Computed values

1. triclinic TaSbO<sub>5</sub> [P-1, #2]: DFT (r2SCAN) calculated direct band gap 3.49 eV
2. cubic LiNb<sub>3</sub>O<sub>3</sub>(100) surface [Pm-3m, #221]: DFT (r2SCAN) surface energy γ 1.5 J/m²
3. rhombohedral BaCeN<sub>2</sub> [R-3m, #166]: PET-OMat, on slabs that it relaxed and DFT didn't Wulff-averaged surface energy from slabs optimized solely with a machine-learned force field 0.33 J/m², area fraction of the dominant facet family in the Wulff shape (slabs relaxed by MLIP only) 91 %, flatness of the equilibrium crystal shape from slabs relaxed only with a machine-learned interatomic potential 1, elongation of the equilibrium crystal habit, based on surface slabs optimised with a machine-learned potential alone 1.05, sphericity of the equilibrium crystal shape (MLIP-only slab relaxation) 0.82
4. C-doped Al<sub>26</sub>Ga<sub>22</sub>N<sub>48</sub>: VASP (PBEsol, Makov-Payne) (+1/−1) charge transition level (CTL) depth -0.0698 eV, correlation energy (U) 0.228 eV
5. monoclinic CoRhO<sub>2</sub>(OH)<sub>2</sub> [C2/m, #12]: r2SCAN+rVV10 magnetic moment 0.0 μB per atom
6. Pt<sub>3</sub>Ru on Rh(111) at 250 °C and 100 Pa: RPBE energy change of the most favourable swap with the second atomic layer -0.40 eV, forward barrier of the O + H step 0.76 eV
7. delafossite silver indium oxide [R-3m, #166]: r2SCAN+rVV10 magnetic moment 0.0 μB per atom
8. orthorhombic Li<sub>3</sub>CaH<sub>5</sub> [Cmcm, #63]: DFT (PBE) volume 10 Å3/atom